DFT results

Q: What does PBEsol give for C2SiTi (P3m1, trigonal) (ε_biax = +2% in the (0001) plane)?
A: The static dielectric constant is 19.6.

Task: estimate the PBEsol result for OS3Zn4 (Cm, monoclinic) (ε_biax = +1.2% in the (010) plane).
Answer: electron effective mass 0.15 m_e

Q: What does HSE06@PBE give for Cd3HgTe6Zn2 (Cm, monoclinic)?
A: The computed smallest direct gap is 1.124 eV.

Q: What does SevenNet-0 (machine-learned potential) give for KLiO6Ta2 (C2, monoclinic) (ε_biax = +2% in the (010) plane)?
A: The volume is 14.6 Å³/atom.

Q: What does PBEsol give for rock-salt gadolinium mononitride (remark: without LO-TO splitting)?
A: The highest zone-center phonon is 157 cm-1.

Q: What does rSCAN give for As2CaV2 (P-3m1, trigonal) ((0001)-plane biaxial strain: +1.5%, cell clamped out of plane)?
A: The density of states within about 0.2 eV of the Fermi level is 0.452 states/eV per atom.

Q: What does MACE-MPA-0 (machine-learned potential) give for Ge6SSe2Te3 (C2, monoclinic) (ε_biax = -0.5% in the (001) plane)?
A: The volume is 25.4 Å³/atom.

Q: What does HSE06@PBE give for MgO2Zn (Cm, monoclinic) (Cm ordering, 50% unlike pairs)?
A: The computed band gap is 3.71 eV.
In experiments on Mg0.5Zn0.5O (alloy), the band gap is 4.5 eV (film, metastable solid solution).

Task: estimate the MACE-MPA-0+D3(BJ) (machine-learned potential) result for AlHO2 (Pmn21, orthorhombic).
Answer: formation energy -2.52 eV/atom
In experiments on Al2O3(H2O) (boehmite, Cmcm), the formation enthalpy is -471 kcal/mol (298 K).

Task: estimate the PBE result for CEuSeZn2 (P3m1, trigonal) (ε_biax = -3% in the (0001) plane).
Answer: lattice constant a 3.747 Å, lattice constant c 7.215 Å, density 7.074 g/cm³, mean distance to the nearest neighbour 2.316 Å, shortest distance from Zn to its first shell of neighbours 2.076 Å and longest distance from Zn to its first shell of neighbours 2.200 Å

Q: What does GW (G0W0@PBE) give for PbTiO3 (Amm2) (-2% biaxial strain in the (001) plane)?
A: The computed smallest direct gap is 4.495 eV.

Q: What does r2SCAN+rVV10 give for Mg2O8Pd3 (P63mc, hexagonal) (shear strain of +2.25% between the [1-100] and [0001] directions) (remark: doubtful: the k-points may have missed a band edge, or a crossing of bands)?
A: The hole mass (harmonic mean over directions) is 4.219 m_e.

Q: What does PET-OMAD-S (machine-learned potential) give for CABB (P4/mmm, tetragonal)?
A: The volume is 36.2 Å³/atom.

Task: estimate the LDA result for indium(III) arsenate (Cmcm, orthorhombic).
Answer: electron effective mass 0.29 m_e

Q: What does PBE give for Bi2In2Pt (C2/c, monoclinic) (ε_biax = +1.2% in the (001) plane) (remark: doubtful)?
A: The density of states within about 0.2 eV of the Fermi level is 0.499 states/eV per atom.

Q: What does PBE give for CFeMg2Ti3 (Fd-3m, cubic)?
A: The formation energy is -0.04 eV/atom.

Q: What does vdW-DF-cx give for fluorite titania?
A: The lowest optical phonon at the zone centre (negative if imaginary) is 114.7 cm⁻¹.

Q: What does r²SCAN give for O5TaV (I4mm, tetragonal) (pressure: 4 GPa)?
A: The computed smallest direct gap is 0.502 eV.

Q: What does LDA give for Ag2Lu (I4/mmm, tetragonal)?
A: The computed band gap is 0.00 eV.

Task: estimate the PBE result for CoKO2 (I-42d, tetragonal).
Answer: computed band gap 0.00 eV

Task: estimate the PET-OMAD-S (machine-learned potential) result for La2PbSc2Si (I4mm, tetragonal).
Answer: bulk modulus 58 GPa

Task: estimate the PBEsol result for germanium oxide (Fm-3m, cubic).
Answer: density 6.382 g/cm³, mean distance to the nearest neighbour 2.068 Å, lattice constant a 4.775 Å and shortest distance from Ge to another atom 2.068 Å
When GeO2 (phase not stated) is measured, the density is 4.25 g/cm³.

Task: estimate the r²SCAN result for AsGaIn3PSb2 (Pmm2, orthorhombic) (-3% uniaxial strain parallel to [001]).
Answer: energy relative to the unstrained cell 3.963 meV/atom and uniaxial stress, positive in tension -1.397 GPa

Q: What does PBEsol give for a sheet of PdPtAsI?
A: The density of states within about 0.2 eV of the Fermi level is 0.408 states/eV per atom.

Task: estimate the LDA result for O3TiV (R3c, rhombohedral) (using the TiAlO3 cell parameters).
Answer: mean distance to the nearest neighbour 1.921 Å and mean distance from the V site to its 6 nearest neighbours 1.952 Å

Task: estimate the TPSS result for AgCsO (I4/mmm, tetragonal).
Answer: computed band gap 1.62 eV

Task: estimate the GW (G0W0@PBE) result for aluminium nitride (F-43m, cubic) (ε_biax = +0.8% in the (001) plane).
Answer: computed band gap 4.54 eV
In experiments on unstrained AlN (zinc blende, F-43m), the band gap is 5.34 eV (indirect).

Q: What does PET-OMat-S (machine-learned potential) give for Cr2Fe2TiZr (Amm2, orthorhombic) (remark: without LO-TO splitting)?
A: The highest zone-center phonon is 346 cm-1.

Q: What does r²SCAN give for RhRu2 (Cmcm, orthorhombic)?
A: The lattice constant a is 2.705 Å, the lattice constant b is 14.08 Å, the lattice constant c is 4.286 Å, the density is 12.41 g/cm³, the mean distance to the nearest neighbour is 2.642 Å and the shortest distance from Rh to its first shell of neighbours is 2.641 Å.

Task: estimate the r²SCAN result for Ge2PbSi (P-4m2, tetragonal) (ε_biax = +0.5% in the (001) plane).
Answer: lattice constant a 4.175 Å, lattice constant c 5.993 Å, density 6.049 g/cm³, mean distance to the nearest neighbour 2.519 Å, shortest distance from Ge to its first shell of neighbours 2.463 Å and longest distance from Ge to its first shell of neighbours 2.686 Å

Task: estimate the r²SCAN result for LaRu6Sn4Y (P6/mmm, hexagonal) (remark: doubtful: it includes the strain energy of another functional's geometry).
Answer: formation energy -0.18 eV/atom

Task: estimate the PET-OMat-S (machine-learned potential) result for ZnAg6Cl8 (Fm-3m).
Answer: volume 23.1 Å³/atom